First-principles data

At the PBEsol level, CdZnS2 (cadmium zinc sulfide) (P3m1, #156) (P3m1 order with 12% unlike pairs) shows a ΔEf of -0.69 eV/atom.
According to rev-vdW-DF2, CuSe (copper selenide) (P63mc, #186) has a ΔEf of -0.10 eV/atom. Measurements on CuSe (α, P63/mmc) find a formation enthalpy of -39.5 kJ/mol (298.15 K, direct synthesis calorimetry).
At the PBEsol level, YGaAl2O6 (yttrium gallium aluminum oxide) (Pm, #6) shows a ΔEf of -2.80 eV/atom.
According to r2SCAN, the Ni-Cu compound NiCu (P-6m2, #187) (remark: doubtful: it includes the strain energy of another functional's geometry) has a ΔEf of 0.05 eV/atom.
According to PBEsol, YNiGe3 (yttrium nickel germanide) (Cmmm, #65) has a ΔEf of -0.66 eV/atom.
According to PET-OMAD-S (machine-learned potential), HfWC2 (hafnium tungsten carbide) (P4/mmm, #123) has a ΔEf of -0.43 eV/atom.
At the PBE level, Ga3P2N (Cmc21, #36) (remark: doubtful: it includes the strain energy of another functional's geometry) shows a ΔEf of -0.36 eV/atom.
According to PET-MAD-S 1.6 (machine-learned potential), MgBeS4 (magnesium beryllium sulfide) (P21/c, #14) has a ΔEf of -0.81 eV/atom.
At the WC level, KCu3O2 (potassium copper oxide) (R-3m, #166) shows a ΔEf of -0.57 eV/atom.
According to MACE-MPA-0 (machine-learned potential), Zr2GeSiO8 (I-4m2, #119) has a ΔEf of -2.97 eV/atom.
According to rSCAN, rock-salt HfN (Fm-3m) has a ΔEf of -2.01 eV/atom. As measured, it has a formation enthalpy of -373.6 kJ/mol, or -1.936 eV/atom (cubic, 298 K).
According to rSCAN, Y2O3 (yttrium oxide) (R-3c, #167) (remark: doubtful: it includes the strain energy of another functional's geometry) has a ΔEf of -3.90 eV/atom. As measured, Y2O3 (Ia-3) has a formation enthalpy of -1906.7 kJ/mol.
At the r²SCAN+D3(BJ) level, NaKO (sodium potassium oxide) (F-43m, #216) (remark: doubtful: it includes the strain energy of another functional's geometry) shows a ΔEf of -1.22 eV/atom.
According to PBEsol, the Cu-Co compound Cu5Co3 (P-6m2, #187) has a ΔEf of 0.45 eV/atom.
At the LDA level, BaCd2PSb (P3m1) shows a ΔEf of -0.55 eV/atom.
According to PBEsol, HfTa2C3 (hafnium tantalum carbide) (I4/mmm, #139) has a ΔEf of -0.80 eV/atom.
According to r2SCAN, Na3SbO4 (I-43m, #217) has a ΔEf of -1.67 eV/atom. Experimentally, Na3SbO4 (phase not stated) has a formation enthalpy of -1.878 eV/atom.
At the PBE level, Er2NiSiGe (C2/m, #12) shows a ΔEf of -0.81 eV/atom.
At the PBEsol level, the Ni-Hg-Sn compound Ni2HgSn (P-3m1, #164) shows a ΔEf of -0.12 eV/atom.
According to MACE-MPA-0 (machine-learned potential), the Sc-Cu compound ScCu2 (I4/mmm, #139) has a ΔEf of -0.25 eV/atom.
According to PBEsol, ScInTe2H2 (Pmm2, #25) has a ΔEf of -0.37 eV/atom.
At the r2SCAN level, NaHSeO4 (P21/c, #14) shows a ΔEf of -1.17 eV/atom. When NaHSeO4 (phase not stated) is measured, the formation enthalpy is -821.4 kJ/mol (298 K).
At the PBE level, B2 RuAl (Pm-3m) shows a ΔEf of -0.64 eV/atom. Experimentally, RuAl (Pm-3m) has a formation enthalpy of -120 kJ/mol.
At the LDA level, GeSnO2 (P4mm, #99) (remark: doubtful: it includes the strain energy of another functional's geometry) shows a ΔEf of -1.39 eV/atom.
At the LDA level, PTaC2 (P3m1, #156) (remark: doubtful: it includes the strain energy of another functional's geometry) shows a ΔEf of 0.45 eV/atom.
At the PBEsol level, the Li-In compound Li3In (I4/mmm, #139) shows a ΔEf of -0.25 eV/atom.
According to PBE, CuCr2O4 (copper chromium oxide) (Imma, #74) has a ΔEf of -1.63 eV/atom. Experiment gives CuCr2O4 (tetragonal, I41/amd) a formation enthalpy of -1293.3 kJ/mol, or -1.9149 eV/atom (298 K).
According to PBE+U, NaV2O4 (sodium vanadium oxide) (Pmmn, #59) has a ΔEf of -2.42 eV/atom.
According to PBEsol, TaVO5 (tantalum vanadium oxide) (I4mm, #107) (remark: doubtful) has a ΔEf of -2.36 eV/atom.
According to LDA, NbW2MoSi8 (niobium tungsten molybdenum silicide) (P2/m, #10) (remark: doubtful: it includes the strain energy of another functional's geometry) has a ΔEf of -0.49 eV/atom.
According to MACE-MPA-0 (machine-learned potential), GdY3Ni4Sb4 (P-43m) has a ΔEf of -0.90 eV/atom.
At the PBEsol level, GaCdInO4 (gallium cadmium indium oxide) (R3m, #160) shows a ΔEf of -1.58 eV/atom.